Q: What does PBEsol+DMFT give for CrMn₂Pt (Fm3̄m, #225) (at the lattice parameters of CrMn₂Co)?
A: The largest lasting moment of a d shell in the paramagnet is 3.128 μB and the largest instantaneous moment of a d shell is 3.399 μB.